clean monoclinic HfO2(-111) slab, C atom (in C3H9OSi; bonded to 3 H and Si; C-Si 1.86 Å; one of 2 alike) of reacted SiMe3(OH) (split into C3H9OSi (on Hf) and H (on O)), coverage 0.76 per nm² by r2SCAN on r2SCAN+rVV10 geometries (remark: other products may be lower) → Bader atomic charge q(C) in the electronic ground state -0.70 e, net Bader charge of the core-ionized carbon atom, core-hole charge included -1.39 e, Bader electrons gained by the adsorbate upon core-hole creation (overestimates the charge transfer) 0.11, full span of initial-state C 1s XPS shifts within the set of like atoms (highest − lowest) 0.13 eV
bare 4H-SiC(11-20), C atom (in C2H5O; bonded to 2 H, O and C) of reacted EtOH (split into C2H5O (on Si) and H (on C)), coverage 0.93 per nm² by r2SCAN on r2SCAN+rVV10 geometries (remark: other products may be lower) → Bader atomic charge q(C) in the electronic ground state 0.55 e, net Bader charge of the core-ionized carbon atom, core-hole charge included -0.56 e, Bader electrons gained by the adsorbate upon core-hole creation (overestimates the charge transfer) 0.16
uncovered (110) face of copper, C atom (in C2H6N; bonded to 3 H and N; one of 2 alike) of the adsorbed product of the step SiMe3(NMe2) → SiMe3* + NMe2*, coverage 0.93 per nm² by r2SCAN on r2SCAN+rVV10 geometries (remark: the product may have lower forms) → Bader atomic charge q(C) in the electronic ground state 0.38 e, net Bader charge of the core-ionized carbon atom, core-hole charge included -0.75 e, Bader electrons gained by the adsorbate upon core-hole creation (overestimates the charge transfer) 0.53
ruthenium (0001) bearing a complete H adlayer in the fcc positions, C atom (in a molecule with no bond to the surface; bonded to H and 2 C; one of 5 alike) of intact adsorbed aniline, coverage 0.99 per nm² by r2SCAN on r2SCAN+rVV10 geometries → Bader atomic charge q(C) in the electronic ground state 0.06 e, net Bader charge of the core-ionized carbon atom, core-hole charge included -1.25 e, Bader electrons gained by the adsorbate upon core-hole creation (overestimates the charge transfer) 0.37, full span of initial-state C 1s XPS shifts within the set of like atoms (highest − lowest) 0.25 eV
AlN(10-10), with one OH on each top Al and one H on each top N, C atom (bonded to 3 H and Al; one of 2 alike) of intact adsorbed AlMe2Cl, coverage 1.08 per nm² by r2SCAN on r2SCAN+rVV10 geometries (remark: the surface is metastable, as it has a lower form) → Bader atomic charge q(C) in the electronic ground state -0.68 e, net Bader charge of the core-ionized carbon atom, core-hole charge included -1.35 e, Bader electrons gained by the adsorbate upon core-hole creation (overestimates the charge transfer) 0.07, full span of initial-state C 1s XPS shifts within the set of like atoms (highest − lowest) 0.10 eV
α-cristobalite SiO2(101) surface with 4.9 single silanol groups per nm², C atom (in C3MnO3; bonded to O and Mn; one of 3 alike) of the adsorbed product of the step O-H* + Mn(MeCp)(CO)3 → O-Mn(CO)3* + MeCpH, coverage 0.61 per nm² by r2SCAN on r2SCAN+rVV10 geometries (remark: the product may have lower forms; less sure, as electrons probably drifted into a level that the hole pulls down) → net Bader charge of the core-ionized carbon atom, core-hole charge included 0.36 e, Bader electrons gained by the adsorbate upon core-hole creation (overestimates the charge transfer) 0.24